First-principles data

crystal	symmetry	case	functional	remark	result
MgTeO4	#14	-	r²SCAN	-	Mg a-axis RMS displacement at 298 K 0.074 Å; rms displacement of Mg along the b axis at 298 K 0.080 Å; root-mean-square displacement of magnesium along the c axis at 298 K 0.075 Å; Te a-axis RMS displacement at 298 K 0.052 Å; rms displacement of Te along the b axis at 298 K 0.051 Å; root-mean-square displacement of tellurium along the c axis at 298 K 0.049 Å
Ba2LaAsO6	#225	T/K = 600	r²SCAN	-	phonon frequency below which 50% of the heat is carried 78 1/cm; phonon frequency below which 90% of the heat is carried 241 1/cm
ZrTi2N	Cmmm	-	r²SCAN	-	transition temperature Tc calculated with μ* set to 0.10 0.00 K; transition temperature Tc calculated with μ* set to 0.16 0.00 K
Al2SeS2	#109	free holes	HSE06+SOC	-	absolute Seebeck coefficient S(T = 300 K) at doping level N = 1e+18 cm⁻³ 695 μV/K; absolute Seebeck coefficient S(T = 300 K) at doping level N = 1e+19 cm⁻³ 497 μV/K; absolute Seebeck coefficient S(T = 300 K) at doping level N = 1e+20 cm⁻³ 301 μV/K; absolute Seebeck coefficient S(T = 300 K) at doping level N = 1e+21 cm⁻³ 118 μV/K
tin niobium sulfide SnNb3S6	#182	free holes	HSE06+SOC	-	maximum power factor divided by relaxation time at 300 K 1.6 ×10¹⁰ W/(m K² s); maximum power factor divided by relaxation time at 600 K 6.4 ×10¹⁰ W/(m K² s); maximum power factor divided by relaxation time at 900 K 13 ×10¹⁰ W/(m K² s)
Ba2Bi2O2S3	#12	conduction electrons	HSE06+SOC	-	absolute Seebeck coefficient S(T = 600 K) at doping level N = 1e+18 cm⁻³ -653 μV/K; absolute Seebeck coefficient S(T = 600 K) at doping level N = 1e+19 cm⁻³ -454 μV/K; absolute Seebeck coefficient S(T = 600 K) at doping level N = 1e+20 cm⁻³ -257 μV/K; absolute Seebeck coefficient S(T = 600 K) at doping level N = 1e+21 cm⁻³ -56 μV/K
copper iron tin sulfide Cu2FeSn3S8	#166	T/K = 300	r²SCAN	-	Λ_median of heat-carrying phonons 59 nm; median group velocity vg of the heat carriers 2.6 km/s; median relaxation time of heat-carrying phonons 20 ps
C12H22N2O2S2	#2	-	r2SCAN+rVV10	-	mean on-site force constant Φii of C 791 N/m; mean on-site force constant Φii of H 226 N/m; mean on-site force constant Φii of O 440 N/m; mean on-site force constant Φii of N 733 N/m; mean on-site force constant Φii of S 283 N/m
Sr-In compound SrIn	#43	-	HSE06+SOC	-	undoped c-axis Seebeck coefficient at 300 K 29 μV/K; undoped c-axis Seebeck coefficient at 600 K 20 μV/K; undoped c-axis Seebeck coefficient at 900 K 5 μV/K
gallium aluminum antimonide Ga3AlSb4	#215	conduction electrons	HSE06+SOC	-	absolute Seebeck coefficient S(T = 600 K) at doping level N = 1e+18 cm⁻³ -477 μV/K; absolute Seebeck coefficient S(T = 600 K) at doping level N = 1e+19 cm⁻³ -284 μV/K; absolute Seebeck coefficient S(T = 600 K) at doping level N = 1e+20 cm⁻³ -126 μV/K; absolute Seebeck coefficient S(T = 600 K) at doping level N = 1e+21 cm⁻³ -65 μV/K
VO(PO4)	P4/n	at 600 K	r2SCAN+rVV10	-	Λ_median of heat-carrying phonons 13 nm; median group velocity vg of the heat carriers 3.4 km/s; median relaxation time of heat-carrying phonons 4.1 ps
ZnInGaSeS3	#1	-	r²SCAN	signs depend on the cell's orientation	d31 1.7 pC/N; d32 -2.0 pC/N; d33 0.1 pC/N; d34 0.4 pC/N; d35 1.0 pC/N; d36 -7.1 pC/N
wurtzite CdS	P63mc	at 300 K	r2SCAN+rVV10	-	third-order anharmonic force in classically sampled thermal configurations as a percent of the harmonic force 23; four-phonon scattering as a percentage of all scattering of heat-carrying phonons 39; coherence contribution to lattice thermal conductivity in percent 0.00
Ti-Ni-In-Bi compound Ti2Ni2InBi	#122	-	r²SCAN	-	maximum longitudinal piezoelectric stress coefficient 1.01 C m⁻²; effective d33 along the optimum direction 8.5 pC/N; largest piezoelectric shear constant d 14.8 pC/N; hydrostatic d coefficient magnitude 0.0 pC/N; largest longitudinal open-circuit electric field per unit uniaxial stress 29.3 mV m/N; highest thickness coupling coefficient k_t² 1.8 %
calcium bismuth vanadium oxide CaBi6V4O20	#2	-	r²SCAN	has imaginary modes; without LO-TO splitting	highest Γ-point phonon frequency 868 1/cm
gallium aluminum chromium fluoride GaAlCrF6	#5	-	r2SCAN+U and HSE06	-	high-frequency dielectric constant ε∞ 2.30; ε0 − ε∞ 9.55; n 1.52; Δn 0.013; reflectance R (hν < Eg) 0.042; electronic polarizability 9.73 Å³ per formula unit